DFT results

Q: What does HSE give for ordered Ba0.5Ca0.5Mg in #123 (using the BaSrMg2 cell parameters)?
A: The lowest q = 0 optical phonon frequency ν_opt (minus sign if imaginary) is 34.80 cm^-1.

Task: estimate the HSE result for ordered ZrTiSi0.5Ge0.5 in #74.
Answer: formation enthalpy -0.84 eV/atom